First-principles data

formula, space group, method, remark, CBM effective mass [m_0]
Pb₂AlNbO₆, Pmm2, LDA, doubtful, 0.98